Q: What does DFT-PBEsol give for CaO ([110] axis strained by +3%, remaining dimensions unchanged)?
A: The E(ε) − E(0) is 7.846 meV atom⁻¹ and the σ_uniaxial (tensile > 0) is 6.090 GPa.